vdW-DF-cx predicts that CsRbPdSe2(1 0 0) (Imm2) (15.3 Å slab) has an ionization energy of 2.68 eV.
rev-vdW-DF2 gives Y2PtSi(0 1 0) (Amm2) (4.0 Å slab) an ionization energy of 2.46 eV.
PBEsol+D3 predicts that Ba5Bi2O2(0 1 0) (C2/m) (11.1 Å slab) has an ionization energy of 1.55 eV.
HISS gives GaAlS3(0 1 0) (Pnma) (3.6 Å slab) an ionization energy of 7.72 eV.